We ran r2SCAN, against HSE06's band edges on gallium substituting for germanium (Ga_Ge) in Ba₅Ge₂N₆ (space group No. 15) and found that its defect donor level below the conduction band edge is 1.42 eV, its acceptor transition level relative to the valence band maximum is 0.84 eV and its deepest defect level measured from the nearest band edge is 0.84 eV.